Simulation summary

1. hydroxylated α-cristobalite SiO$_{2}$(101) with 4.9 single silanols per nm², reaction O-SiHMe(OEt)* + O3 → O-SiH(OEt)(OOOMe)* (oxidant's insertion; following O-H* + SiHMe(OEt)2 → O-SiHMe(OEt)* + EtOH; the grafted Si is bonded to one O of the surface), in-plane supercell area 1.63 nm²: RPBE//r²SCAN+rVV10 (remark: not checked against measurements) adsorption energy before reaction (negative if bound) 0.22 eV, reaction energy (from the separated reactants to the product) -2.04 eV, reaction energy (from the separated reactants to the product, at the best site found) -1.99 eV
2. a-Si$_{2}$N$_{2}$O with coverages of 1.7 nm⁻² for NH$_{2}$, 3.4 nm⁻² for OH and 3.4 nm⁻² for NH, etch step (*NH)2(*O)SiF + HCl(g) → (*NH)(*O)SiClF + *NH2 (HCl breaking the Si-N back bond), before its 1.71 Å bond breaks, the reacting Si has bonded neighbors F at 1.59 Å, O at 1.64 Å and N at 1.69 and 1.71 Å, simulation cell area 1.18 nm²: RPBE//r²SCAN+rVV10 (remark: not checked against measurements; a proton is already shared or passed in the adsorbed state; one patch of a glass that a learned potential made; one site of one small amorphous model; the surface is metastable, as it has a lower form) adsorption energy before reaction (negative if bound) -0.43 eV
3. clean c(4×4)α-reconstructed GaAs(001) surface, reaction Sb(CH3)3(g) → Sb(CH3)2* + CH3* (dissociative adsorption; Sb(CH3)2 goes to the Ga atom and CH3 to the As atom) at the two atoms of one dimer (bare Ga and bare As), middle dimer of the dimer group, 1.28 nm² slab cell: r²SCAN+rVV10 (remark: not checked against measurements) adsorption energy before reaction (negative if bound) -1.19 eV, reaction energy (from the separated reactants to the product) -1.13 eV
4. otherwise adsorbate-free AlN(10$\bar{1}$0) surface, reaction Al(CH3)3(g) + NH2* → NH(Al(CH3)2)* + CH4(g) (exchange with a surface group; the two bonds swap partners) at a surface Al atom, neighbouring N site occupied by H, cell area 1.23 nm²: rev-vdW-DF2//r²SCAN+rVV10 (remark: not checked against measurements) adsorption energy before reaction (negative if bound) -2.10 eV, reaction energy (from the separated reactants to the separated products) -2.42 eV, reaction energy (from the separated reactants to the adsorbed products, before desorption) -2.68 eV, desorption energy of the gaseous product 0.26 eV
5. Si(100)-(2×1), with one F on each dimer atom, etch step (*Si)2SiF2 + Br2(g) → (*Si)SiBrF2 + *SiBr (Br2 breaking the Si-Si back bond; once the site has reacted with 1 F2), 1.18 nm² cell: rev-vdW-DF2//r²SCAN+rVV10 (remark: not checked against measurements) adsorption energy before reaction (negative if bound) -0.24 eV, reaction energy (from the separated reactants to the product) -1.27 eV, reaction energy (from the separated reactants to the product, at the best site found) -1.37 eV
6. bare zinc-blende ZnS(110), etch step *ZnF + HF(g) → *ZnF-F + H (on 1 S) (HF splitting its H-F bond; once the site has reacted with 1 HF), 1.22 nm² cell: rev-vdW-DF2//r²SCAN+rVV10 (remark: not checked against measurements) adsorption energy before reaction (negative if bound) -1.13 eV, reaction energy (from the separated reactants to the product) -0.21 eV
7. hydroxylated wurtzite ZnO(0001), with 5.6 bridging OH per nm², reaction O-ZnCl* + H2O → O-Zn(OH)* + HCl (co-reactant's ligand exchange; following O-H* + ZnCl2 → O-ZnCl* + HCl; the grafted Zn is bonded to one O and one OH of the surface), 1.08 nm² cell: rev-vdW-DF2//r²SCAN+rVV10 (remark: not checked against measurements; includes a rearrangement of the surface; the polar slab has an unscreened field; the reference surface relaxed to a lower form; the surface rearranged as it relaxed) adsorption energy before reaction (negative if bound) -1.35 eV
8. (110)-oriented GaP with a clean surface, etch step *GaF2 + HF(g) → *GaF2-F + H (on 1 P), where F is shared with Ga (HF splitting its H-F bond; once the site has reacted with 2 HF), 1.25 nm² slab cell: rev-vdW-DF2//r²SCAN+rVV10 (remark: not checked against measurements) adsorption energy before reaction (negative if bound) -0.72 eV, reaction energy (from the separated reactants to the product) -0.80 eV
9. β-phase Si$_{3}$N$_{4}$(0001) with surface group densities of 6.0 nm⁻² (NH$_{2}$) and 6.0 nm⁻² (NH), reaction N-H* + Ni(acac)2 → N-Ni(acac)* + Hacac (first ligand exchange), in-plane supercell area 1.50 nm²: rev-vdW-DF2//r²SCAN+rVV10 (remark: not checked against measurements) adsorption energy before reaction (negative if bound) -0.41 eV, reaction energy (from the separated reactants to the separated products) 1.42 eV, reaction energy (from the separated reactants to the separated products, at the best site found) 0.68 eV, reaction energy (from the separated reactants to the adsorbed products, before desorption) 0.75 eV, desorption energy of the gaseous product 0.66 eV
10. Ge(001)-(2×1):H surface, apart from the reacting sites, reaction SnCl2(g) → SnCl2* (addition to dangling bonds; the Sn atom bridges the two sites) at the two atoms of one dimer (bare Ge and bare Ge), in-plane supercell area 2.56 nm²: RPBE//r²SCAN+rVV10 (remark: not checked against measurements; one of the step's bonds has already formed) adsorption energy before reaction (negative if bound) -0.92 eV
11. LaF3(0001), ligand transfer F* + Zn(acac)2 → acac* + ZnF(acac), which hands acac to a top La atom (originally bonded to 9 F), 1.33 nm² cell: RPBE//r²SCAN+rVV10 (remark: not checked against measurements) adsorption energy before reaction (negative if bound) 0.39 eV, reaction energy (from the separated reactants to the separated products) 1.56 eV, reaction energy (from the separated reactants to the adsorbed products, before desorption) 1.37 eV, desorption energy of the gaseous product 0.18 eV, reaction energy (from the separated reactants to the separated products, in the surface's lowest form found) 0.99 eV
12. Si$_{0.5}$Ge$_{0.5}$(100) terminated by Si(OH)–Ge(H) dimers, on alternate sides of the row, etch step (*GeH)(*Si)2Si(OH) + HCl(g) → (*Si)2SiCl(OH) + *GeH2 (HCl breaking the Si-Ge dimer bond), site Si initially bonded to O (1.66 Å), Si (2.35 Å), Si (2.37 Å) and Ge (2.47 Å), 1.22 nm² cell: r²SCAN+rVV10 (remark: not checked against measurements; one random arrangement of the alloy) adsorption energy before reaction (negative if bound) -0.47 eV, reaction energy (from the separated reactants to the product) -1.12 eV
13. InP(110) surface without adsorbates, reaction SiH3(NiPr2) → SiH3* + NiPr2* (dissociative adsorption), in-plane supercell area 1.47 nm²: r²SCAN+rVV10 (remark: not checked against measurements) adsorption energy before reaction (negative if bound) -0.86 eV, reaction energy (from the separated reactants to the product) -0.41 eV, reaction energy (from the separated reactants to the product, at the best site found) -0.48 eV
14. HfO$_{2}$(001) (monoclinic phase, bare surface), etch step *HfCl + HCl(g) → *HfCl-Cl + H (on 1 O), where Cl is shared with Hf (HCl splitting its H-Cl bond; once the site has reacted with 1 HCl), 1.06 nm² slab cell: RPBE//r²SCAN+rVV10 (remark: not checked against measurements; the surface is metastable, as it has a lower form) adsorption energy before reaction (negative if bound) 0.19 eV, reaction energy (from the separated reactants to the product) -0.16 eV
15. Cl-covered Ge(001)-2×1, reaction GeH2(g) + Cl* → GeH2Cl* (insertion in a surface bond) at a surface Sn atom next to Ge, 2.56 nm² cell: ωB97M-V//r²SCAN+rVV10 with a CCSD(T) cluster correction (remark: not checked against measurements) adsorption energy before reaction (negative if bound) -1.23 eV, reaction energy (from the separated reactants to the product) -2.22 eV
16. fluorinated α-Al$_{2}$O$_{3}$(0001) with 10.2 F/nm², ligand transfer F* + BBr3 → Br* + BFBr2, which hands Br to a top Al atom (originally bonded to 2 O and 2 F), 1.37 nm² slab cell: ωB97M-V//r²SCAN+rVV10 (remark: not checked against measurements; the starting site has a lower form) adsorption energy before reaction (negative if bound) -0.61 eV, reaction energy (from the separated reactants to the separated products) -0.55 eV, reaction energy (from the separated reactants to the adsorbed products, before desorption) -1.04 eV, desorption energy of the gaseous product 0.49 eV
17. ScF$_{3}$(100), fivefold site, ligand transfer F* + BBr3 → Br* + BFBr2, which hands Br to a top Sc atom (originally bonded to 5 F), 1.62 nm² slab cell: r²SCAN+rVV10 (remark: not checked against measurements) adsorption energy before reaction (negative if bound) -1.49 eV, reaction energy (from the separated reactants to the separated products) -0.73 eV, reaction energy (from the separated reactants to the adsorbed products, before desorption) -2.18 eV, desorption energy of the gaseous product 1.45 eV
18. GaN(10$\bar{1}$0) with every surface Ga capped by one NH$_{2}$ and every surface N by one H, reaction N-Ga(NMe2)2* + NH3 → N-Ga(NH2)(NMe2)* + HNMe2 (co-reactant's ligand exchange; following N-H* + Ga(NMe2)3 → N-Ga(NMe2)2* + HNMe2; the grafted Ga is bonded to one NH and one NH2 of the surface), A$_{cell}$ = 0.99 nm²: rev-vdW-DF2//r²SCAN+rVV10 (remark: not checked against measurements) adsorption energy before reaction (negative if bound) -0.63 eV, reaction energy (from the separated reactants to the separated products) 0.72 eV, reaction energy (from the separated reactants to the separated products, at the best site found) -0.05 eV, reaction energy (from the separated reactants to the adsorbed products, before desorption) -0.18 eV, desorption energy of the gaseous product 0.90 eV
19. RuO$_{2}$(110) surface without adsorbates, reaction H2 → H* + H* (dissociative adsorption), in-plane supercell area 1.18 nm²: r²SCAN+rVV10 (remark: not checked against measurements; r2SCAN+rVV10's magnetism here may be an artefact) adsorption energy before reaction (negative if bound) -0.50 eV, reaction energy (from the separated reactants to the product) -1.10 eV, reaction energy (from the separated reactants to the product, at the best site found) -2.30 eV
20. diamond(111), with one F on each top C atom, etch step (*C)3CF + HF(g) → (*C)2CF2 + *CH (HF breaking the C-C back bond), 0.88 nm² cell: HSE06-D3(BJ)//r²SCAN+rVV10 with a ωB97M-V cluster correction (remark: not checked against measurements) adsorption energy before reaction (negative if bound) -0.07 eV, reaction energy (from the separated reactants to the product) 8.20 eV
21. (100)-oriented MgO with a clean surface, ligand transfer O* + TaF5 → O-TaF4* + F*, which hands F to a top Mg atom (originally bonded to 5 O), 1.41 nm² slab cell: ωB97M-V//r²SCAN+rVV10 (remark: not checked against measurements) adsorption energy before reaction (negative if bound) -3.31 eV, reaction energy (from the separated reactants to the product) -0.60 eV
22. 3C-SiC(001)-2×1, otherwise covered with H, reaction SiH2Cl2(g) → SiHCl2* + H* (dissociative adsorption) at the two atoms of one dimer (bare Si and bare Si), in-plane supercell area 1.52 nm²: RPBE//r²SCAN+rVV10 (remark: not checked against measurements) adsorption energy before reaction (negative if bound) 0.22 eV, reaction energy (from the separated reactants to the product) -2.07 eV
23. a-Ta$_{2}$O$_{5}$ with 4.7 OH/nm², reaction O-Ti(OiPr)3* + H2O → O-Ti(OH)(OiPr)2* + iPrOH (co-reactant's ligand exchange; following O-H* + Ti(OiPr)4 → O-Ti(OiPr)3* + iPrOH; the grafted Ti is bonded to two O and one OH of the surface), in-plane supercell area 1.27 nm²: ωB97M-V//r²SCAN+rVV10 (remark: not checked against measurements; one patch of a glass that a learned potential made) adsorption energy before reaction (negative if bound) -0.73 eV, reaction energy (from the separated reactants to the separated products) 1.14 eV, reaction energy (from the separated reactants to the separated products, at the best site found) 0.15 eV, reaction energy (from the separated reactants to the adsorbed products, before desorption) 0.25 eV, desorption energy of the gaseous product 0.88 eV
24. TiN(111), with a full layer of NH in the places of the next N, reaction N-H* + GaMe3 → N-GaMe2* + CH4 (first ligand exchange), 0.93 nm² cell: rev-vdW-DF2//r²SCAN+rVV10 (remark: not checked against measurements) adsorption energy before reaction (negative if bound) -0.50 eV, reaction energy (from the separated reactants to the separated products) -1.01 eV, reaction energy (from the separated reactants to the adsorbed products, before desorption) -1.18 eV, desorption energy of the gaseous product 0.16 eV
25. adsorbate-free rutile-type TiO$_{2}$(110), ligand transfer O* + Hhfac → O-H* + hfac*, which hands hfac to a top Ti atom (originally bonded to 5 O), 1.15 nm² slab cell: rev-vdW-DF2//r²SCAN+rVV10 (remark: not checked against measurements; sensitive to the slab's thickness) adsorption energy before reaction (negative if bound) -0.98 eV, reaction energy (from the separated reactants to the product) -1.03 eV, reaction energy (from the separated reactants to the product, in the surface's lowest form found) -1.78 eV
26. hydroxyl-covered (0001) face of hexagonal La$_{2}$O$_{3}$ with an areal density of 10.0 OH nm⁻², reaction O-H* + SiH3(NiPr2) → O-SiH3* + HNiPr2 (first ligand exchange), in-plane supercell area 1.20 nm²: r²SCAN+rVV10 (remark: not checked against measurements) adsorption energy before reaction (negative if bound) -0.88 eV, reaction energy (from the separated reactants to the separated products) -1.13 eV, reaction energy (from the separated reactants to the adsorbed products, before desorption) -1.55 eV, desorption energy of the gaseous product 0.41 eV
27. bare InAs(110), reaction H2 → H* + H* (dissociative adsorption), 1.57 nm² cell: HSE06-D3(BJ)//r²SCAN+rVV10 (remark: not checked against measurements) adsorption energy before reaction (negative if bound) -0.11 eV, reaction energy (from the separated reactants to the product) 0.37 eV, reaction energy (from the separated reactants to the product, at the best site found) 0.01 eV
28. otherwise clean GaSb(110), reaction PH3(g) + Cl* → PH2* + HCl(g) (exchange with a surface group; the molecule's H atom bonds to the surface group's Cl atom, and the rest of the molecule stays on the surface) at a surface Ga atom, a neighbouring Sb bears H, 1.58 nm² cell: r²SCAN+rVV10 (remark: not checked against measurements) adsorption energy before reaction (negative if bound) -0.98 eV, reaction energy (from the separated reactants to the separated products) 0.74 eV, reaction energy (from the separated reactants to the adsorbed products, before desorption) 0.18 eV, desorption energy of the gaseous product 0.56 eV
29. pristine Cu(110) surface, etch step CH3F(g) → CH3 (on 2 Cu) + F (on 2 Cu) (CH3F breaking its C-F bond), 1.08 nm² slab cell: rev-vdW-DF2//r²SCAN+rVV10 (remark: not checked against measurements) adsorption energy before reaction (negative if bound) -0.20 eV, reaction energy (from the separated reactants to the product) -0.87 eV, energy of the same dissociation (from the separated reactants to its lowest product found, which may be bonded otherwise than in the equation) -1.10 eV